Calculated properties

When Si_i in zinc-blende aluminum monophosphide (space group F-43m) is calculated with DFT (r2SCAN) (remark: this charge state isn't settled), the Si–P nearest-neighbour bond length for charge +3 is 2.26 Å, the Si–Al nearest-neighbour bond length for charge +2 is 2.54 Å, the Si–P nearest-neighbour bond length for charge +1 is 2.26 Å and the Si–P nearest-neighbour bond length for charge 0 is 2.27 Å.